DFT results

OH2SCl4 (space group P1) by r2SCAN+D3 → total magnetic moment per atom 0.00 μ_B/atom
Tl₂ZnFeC₆N₆ (space group Fm-3m, cubic) by r2SCAN+rVV10 → total magnetic moment per atom 0.00 μ_B/atom
K2ThF6 (space group P-31m) by PBE0 → total magnetic moment per atom 0.00 μ_B/atom
ThNF (space group Pnma) by hybrid DFT (HSE06) → total magnetic moment per atom 0.00 μ_B/atom
CuLi₄NBr₂ (space group Immm, orthorhombic) by DFT (r2SCAN) → total magnetic moment per atom 0.00 μ_B/atom
TaOsAg₂O₆ (space group P2₁/c, monoclinic) by DFT (r2SCAN) → total magnetic moment per atom 0.00 μ_B/atom
Ru₅Th₂B₄ (space group Fmmm, orthorhombic) by DFT (r2SCAN) → total magnetic moment per atom 0.00 μ_B/atom
Mg₂K₃F₇ (space group I4/mmm, tetragonal) by DFT (r2SCAN) → total magnetic moment per atom 0.00 μ_B/atom
Cs2Al2SiAs4 (space group P42/mcm) by r2SCAN+rVV10 → total magnetic moment per atom 0.00 μ_B/atom
Ga₃Ir (space group P4₂/mnm, tetragonal) by DFT (r2SCAN) → total magnetic moment per atom 0.00 μ_B/atom
Pt₃Zr₃Sb₄ (space group I-43d, cubic) by r2SCAN+rVV10 → total magnetic moment per atom 0.00 μ_B/atom
GaZnIr₄Mn₂ (space group R-3m, rhombohedral) by DFT (r2SCAN) → total magnetic moment per atom 0.00 μ_B/atom
Fe₂CsF₅ (space group I4/mmm, tetragonal) by r2SCAN+U → total magnetic moment per atom 0.00 μ_B/atom
Ir₅TiSc₂B₂ (space group P4/mbm, tetragonal) by DFT (PBEsol) → total magnetic moment per atom 0.00 μ_B/atom
orthorhombic MnCaO₃ by r2SCAN+U+rVV10 → total magnetic moment per atom 0.00 μ_B/atom
LuMn2P2 (space group I4/mmm) by DFT (r2SCAN) → total magnetic moment per atom 0.93 μ_B/atom
Sc4Mg4B6O5 (space group R-3m) by DFT (PBE) → total magnetic moment per atom 0.00 μ_B/atom
AlGdO₃ perovskite by DFT (r2SCAN) → total magnetic moment per atom 0.00 μ_B/atom
ordered NaI₀.₈Cl₀.₂ (space group Cmc2₁, orthorhombic) by DFT (PBE) → total magnetic moment per atom 0.00 μ_B/atom
Mn5Fe2ZnC2 (space group Immm) by DFT (r2SCAN) → total magnetic moment per atom 2.12 μ_B/atom
Mo4As2Se11 (space group P3) by r2SCAN+D4 → total magnetic moment per atom 0.00 μ_B/atom
Pb3BeO4 (space group P63) by hybrid DFT (HSE06) → total magnetic moment per atom 0.00 μ_B/atom
Ta₂LaNaO₇ (space group I-4m2, tetragonal) by hybrid DFT (HSE06) → total magnetic moment per atom 0.00 μ_B/atom
PtNiCs₄As₄ (space group C2/m, monoclinic) by DFT (r2SCAN) → total magnetic moment per atom 0.00 μ_B/atom